Computed values

r2SCAN meta-GGA run on Sr3Ir4Pb13 in Pm-3n, (100) surface finished: work function = 3.44 eV
r2SCAN meta-GGA run on LaRhHg in Cmcm, (131) surface finished: work function = 3.34 eV